DFT results

N diffusion along the Σ19 (116)[1-10] symmetric tilt grain boundary in bcc Mo was studied in r²SCAN (remark: this method missed its lab check), where its energy of substitutional N relative to the lowest-energy N configuration there equals 0.89 eV and its energy of interstitial N above the most favourable N configuration there equals 0.00 eV.